## Fe$_{3}$Ge (Pm$\bar{3}$m)
PBEsol results
mean spin polarisation of the phonon-limited current: 37 %
maximum current spin polarization in any direction (electron–phonon scattering only): 37 %
magnitude of the mean spin polarization P of the phonon-limited conductivity: 37 %
phonon-limited resistivity along the most conductive direction at room temperature: 23.71 uOhm cm

## tetrataenite (FeNi)
PBEsol results
mean spin polarisation of the phonon-limited current: 75 %
maximum current spin polarization in any direction (electron–phonon scattering only): 77 %
magnitude of the mean spin polarization P of the phonon-limited conductivity: 75 %
phonon-limited resistivity along the most conductive direction at room temperature: 2.64 uOhm cm

## bcc iron (Im$\bar{3}$m)
PBEsol results
mean spin polarisation of the phonon-limited current: 21 %
maximum current spin polarization in any direction (electron–phonon scattering only): 21 %
magnitude of the mean spin polarization P of the phonon-limited conductivity: 21 %
phonon-limited resistivity along the most conductive direction at room temperature: 5.92 uOhm cm

## D019 Fe$_{3}$Sn (P6$_{3}$/mmc)
PBEsol results
mean spin polarisation of the phonon-limited current: 55 %
maximum current spin polarization in any direction (electron–phonon scattering only): 56 %
magnitude of the mean spin polarization P of the phonon-limited conductivity: 55 %
phonon-limited resistivity along the most conductive direction at room temperature: 13.21 uOhm cm